First-principles data

According to r²SCAN + one-dimensional multiphonon theory with HSE06 coupling, C_Al in sapphire (Al2O3) (N↑ − N↓ equivalent to 1 μB at q = +2 and 0 μB at q = +1) (remark: from an extrapolated curve; such values missed their lab check badly, and real capture can be far faster) has a direct multiphonon capture cross-section at 300 K (hole capture at charge +1) of 3.6e-21 cm².